Computed values

- Al4PSbAs2 (I-4): DFT-PBEsol (remark: doubtful) electron effective mass m* 0.28 mₑ
- zinc blende gallium arsenide (F-43m), external pressure of 3 GPa: PBE+D3(BJ) electron effective mass m* 0.04 mₑ; vs observed: GaAs (zinc blende, F-43m) at ambient pressure: electron mass 0.067 m_e (0 K)
- Sn2S3Se (P3m1): optB88-vdW electron effective mass m* 0.35 mₑ
- CdZnSn2O6 (R3), keeping the CdZnGe2O6 lattice: DFT-r2SCAN electron effective mass m* 0.26 mₑ
- ZnAl2P2I2 (C2), +2% biaxial strain in the (001) plane: DFT-PBE electron effective mass m* 0.45 mₑ
- CsRbBiTlCl6 (F-43m): rev-vdW-DF2 electron effective mass m* 0.29 mₑ
- LiSbZr2O6 (C2/m): DFT-r2SCAN electron effective mass m* 0.80 mₑ
- Pb2SnTiO6 (P4mm): DFT-r2SCAN electron effective mass m* 0.55 mₑ